Calculated properties

dissociation of adsorbed CHNH2 into adsorbed CHNH and H on Ru(10-15) | harmonic transition-state theory on RPBE//rev-vdW-DF2 | log10 of the forward rate constant in s⁻¹ (200 °C): 4.0 | log10 of the forward rate constant in s⁻¹ (300 °C): 5.6 | log10 of the forward rate constant in s⁻¹ (400 °C): 6.7 | log10 of the backward rate constant in s⁻¹ (300 °C, per site at unit coverages): 0.6
gas-phase dissociative electron attachment e⁻ + MgHEt → MgH + C2H5⁻ | CCSD(T)//ωB97X-D3(BJ) (remark: not checked against measurements) | thermochemical threshold energy at 0 K: 2.66 eV
orthorhombic Hf0.5Zr0.5O2(100) on amorphous SiO2, Zr atom (bonded to 6 O at 2.04 to 2.25 Å; 2.3 Å from the defect's centre; 1.0 Å into the orthorhombic Hf0.5Zr0.5O2 from the interface) at an O vacancy (charge -1; spin moment 1 μB; 0.3 Å into the orthorhombic Hf0.5Zr0.5O2 from the interface) in a stack | HSE06 ΔSCF (remark: atoms' shifts narrowly missed their lab check; one small model of the interface; the alloy is an ordered stand-in; the mean of any spin-split line; includes a move of the unpaired electrons, which photoemission may not show) | core-level Zr 3d binding-energy shift (relative to the same atom without the defect): -2.06 eV
bare W(110), tetrakis(tert-butoxo)hafnium adsorbed on a full inhibitor layer of trimethoxy(propyl)silane (bound by Si(nPr)(OMe)3 → SiC5H13O2* + CH2O* + ½ H2; 2.0 per nm²), 1.48 nm² cell, gas at 10 Pa | transition-state theory on rev-vdW-DF2//r²SCAN+rVV10 (remark: not checked against measurements; with estimated vibrations) | log10 of the equilibrium fractional coverage by the intact molecule, ignoring reactions (250 °C): -9.2